Computed values

At the r2SCAN+rVV10 level, HfCl4 adsorbed on a full inhibitor layer of butyl(dimethylamino)dimethylsilane (bound by SiMe2(nBu)(NMe2) + H* → SiC6H15* + C2H7N; 2.1 per nm²), less one molecule per cell, on a-SiO2 with an OH site density of 4.1 sites/nm² (A = 1.45 nm² per cell) (remark: not checked against measurements; one patch of a glass that a learned potential made; the slab has a lower form) shows an adsorption energy for molecular (undissociated) adsorption, negative if favorable of -0.93 eV.